Simulation summary

diamond cubic silicon (space group Fd-3m), complex formed by carbon on a lattice site and gold on a lattice site, charge -1, spin 1, about C3v symmetry, nucleus: Si with 4 Si at 2.36 Å, 7.69 Å from the atom with the most spin, mean of 6 alike / PBEsol on HSE06 geometries (remark: the isotropic part lacks core polarization) / isotropic ²⁹Si hyperfine coupling a -3.71 MHz / axial ²⁹Si hyperfine coupling b (A∥ = a + 2b) -1.06 MHz